CuGePTe in R3m by DFT-HSE06 (remark: without LO-TO splitting) → highest-frequency Γ mode without LO–TO splitting 340 cm^-1